First-principles data

Formula; System; Theory; Remark; E_vac − E_VBM [eV]
Ga2SeS; sheet, +1% uniaxial strain along a shortest lattice vector; revTPSS; doubtful; 5.99
Mo3WS8; two-dimensional structure; DFT-PBE; -; 5.87
VSeTe; two-dimensional structure, uniaxially strained by +3% along a shortest lattice vector; DFT-PBEsol; -; 5.36
In2GaSb3Te9; two-dimensional structure; HSE06@PBE; doubtful: the step to a band edge, which was taken from another method's bands, may not hold here; 5.00
SnS2; sheet, +4.5% biaxial strain in its plane; DFT-r2SCAN; -; 7.27
WMoTe4; two-dimensional structure; DFT-r2SCAN; -; 4.96
NbS2Br2; sheet; rSCAN; -; 5.97
Sc2Se2Te; two-dimensional structure, in-plane strain: -1.5%, biaxial; DFT-PBE; doubtful; 5.35